HSE06 ΔSCF on r²SCAN geometries predicts that a Li–Sn defect pair (Li_i–Sn_Si) in diamond cubic Si (charge +1, atom: Sn with 4 Si at 2.52 to 2.58 Å and 1 Li at 2.78 Å, part of the defect) (remark: such values missed their lab check, which had only other elements; one k-point can split like atoms by about 0.3 eV) has a Sn 3d core-level binding energy shift relative to substitutional Sn on the Si site in charge state 0 of 0.43 eV. r²SCAN ΔSCF predicts that a H–Sn defect pair (H_i–Sn_Hf) in monoclinic HfO2 (charge -1, atom: Sn with 7 O at 2.01 to 2.40 Å, part of the defect) (remark: such values missed their lab check, which had only other elements) has a Sn 3d core-level binding energy shift relative to substitutional Sn on the Hf site in charge state 0 of -0.36 eV, an initial-state Sn 3d binding-energy shift with respect to the Sn_Hf defect with charge 0 of -0.31 eV and a final-state contribution to the Sn 3d core-level shift relative to Sn on the Hf site in charge state 0 of -0.05 eV. PBEsol ΔSCF on r²SCAN geometries predicts that a vacancy of O in rutile SnO2 in P42/mnm (charge 0, atom: Sn with 5 O at 2.07 to 2.08 Å, 2.0 Å from the defect) (remark: such values missed their lab check, which had only other elements) has a Sn 3d XPS chemical shift relative to the defect-free host of -0.36 eV. HSE06 ΔSCF on r²SCAN geometries gives an O–Sn defect pair (O_i–Sn_In) in monoclinic InGaZnO4 in P2/m (Ga and Zn ordered in rows, charge +1, on the In site with 6 O at 2.15 to 2.21 Å and the O site with 1 Ga at 1.94 Å and 3 In at 2.21 to 2.23 Å, atom: Sn with 6 O at 2.05 to 2.13 Å, part of the defect) (remark: such values missed their lab check, which had only other elements) a Sn 3d core-level binding energy shift relative to substitutional Sn on the Ga site in charge state +1 of -0.29 eV.